Calculated properties

AgBSe2 (No. 122) / r2SCAN+rVV10 / formation energy per atom: -0.13 eV atom⁻¹